Crystal	Symmetry	Method	Result
Y₂Pd₅Ga	I4mm	r2SCAN meta-GGA	average Bader volume per Y atom 13.8 Å^3; average Bader volume per Pd atom 19.7 Å^3; average Bader volume per Ga atom 16.9 Å^3
Ti4C2SbTe	P-6m2	r2SCAN meta-GGA	average Bader volume per Ti atom 9.6 Å^3; average Bader volume per C atom 14.5 Å^3; average Bader volume per Sb atom 26.8 Å^3; average Bader volume per Te atom 25.8 Å^3
Zr₂AlSb₃	P4̄m2	r2SCAN meta-GGA	average Bader volume per Zr atom 15.8 Å^3; average Bader volume per Al atom 15.0 Å^3; average Bader volume per Sb atom 29.9 Å^3
SrRh2Al2	P4/nmm	r2SCAN meta-GGA	average Bader volume per Sr atom 17.6 Å^3; average Bader volume per Rh atom 29.7 Å^3; average Bader volume per Al atom 9.0 Å^3
Fr₃LaF₆	C2/m	r2SCAN meta-GGA	average Bader volume per Fr atom 43.0 Å^3; average Bader volume per La atom 19.2 Å^3; average Bader volume per F atom 19.6 Å^3
La₃Cu₂In₃	P6̄2m	r2SCAN meta-GGA	average Bader volume per La atom 24.3 Å^3; average Bader volume per Cu atom 21.9 Å^3; average Bader volume per In atom 31.0 Å^3
SrYGa₂	P4/mmm	r2SCAN meta-GGA	average Bader volume per Sr atom 21.0 Å^3; average Bader volume per Y atom 17.5 Å^3; average Bader volume per Ga atom 32.3 Å^3
Na9FeMo6O24	R-3	r2SCAN+U	average Bader volume per Na atom 8.8 Å^3; average Bader volume per Fe atom 7.5 Å^3; average Bader volume per Mo atom 11.0 Å^3; average Bader volume per O atom 17.9 Å^3
Zr₂CuAl₃	P6/mmm	r2SCAN meta-GGA	average Bader volume per Zr atom 16.0 Å^3; average Bader volume per Cu atom 20.5 Å^3; average Bader volume per Al atom 17.3 Å^3
Sr₅NbN₅	Pbcm	r2SCAN meta-GGA	average Bader volume per Sr atom 19.1 Å^3; average Bader volume per Nb atom 12.8 Å^3; average Bader volume per N atom 20.5 Å^3
ScRhGe	P6̄2m	r2SCAN meta-GGA	average Bader volume per Sc atom 10.7 Å^3; average Bader volume per Rh atom 19.8 Å^3; average Bader volume per Ge atom 18.7 Å^3
Y3NiGa2Al3	P-62m	r2SCAN meta-GGA	average Bader volume per Y atom 15.9 Å^3; average Bader volume per Ni atom 23.9 Å^3; average Bader volume per Ga atom 28.1 Å^3; average Bader volume per Al atom 15.7 Å^3
Ba₃TiNb₄O₁₅	Pc	r2SCAN meta-GGA	average Bader volume per Ba atom 22.5 Å^3; average Bader volume per Ti atom 7.1 Å^3; average Bader volume per Nb atom 9.1 Å^3; average Bader volume per O atom 13.9 Å^3
Y₄IrCu₃	Pmm2	r2SCAN meta-GGA	average Bader volume per Y atom 17.0 Å^3; average Bader volume per Ir atom 30.6 Å^3; average Bader volume per Cu atom 24.5 Å^3
NbS₂Br₂	P1̄	r2SCAN+rVV10	average Bader volume per Nb atom 12.4 Å^3; average Bader volume per S atom 23.3 Å^3; average Bader volume per Br atom 31.5 Å^3
Sr₆PdZn₅	Cmmm	r2SCAN meta-GGA	average Bader volume per Sr atom 21.5 Å^3; average Bader volume per Pd atom 38.0 Å^3; average Bader volume per Zn atom 35.0 Å^3